bare Cu₂O(111) surface, ordered monolayer of the phosphonic acid C6H2F5O3P (R-PO(OH)2 → RPO3H* + H*, R = pentafluorophenyl, H* on a surface anion), coverage 2.15 molecules nm⁻², 2 per surface cell by r2SCAN+rVV10 on rev-vdW-DF2 geometries (remark: this kind of calculation missed its lab check; such changes were mostly too negative; a non-stoichiometric surface may be more stable; a proton has passed between the heads, so the equation gives their average form; includes a rearrangement of the surface) => work function change upon coating (vacuum level shift, no band bending) 0.49 eV